Q: What does r²SCAN+rVV10 give for ferroelectric Pca21-phase ZrO2 with uncompensated V_O (1.56% of O sites) ((111) film, +2% biaxial strain, Zr32O63 supercell, uniform polarization reversal via the tetragonal phase) (remark: this method missed its lab check; real films switch at far lower fields)?
A: The intrinsic Ec from the steepest slope of the path (forward) is 7.9 MV/cm and the intrinsic Ec from the steepest slope of the path (backward) is 7.9 MV/cm.